Simulation summary

[PBE] In3Al2P3As2 (space group Cm), neutral interstitial oxygen atom, 30-atom simulation cell, with respect to the elemental phases (remark: doubtful): energy of formation = -1.98 eV
[PBE] TaNbCN (space group R3m), (11-20) surface plane, 4.7-Å-thick slab: work function Φ = 4.14 eV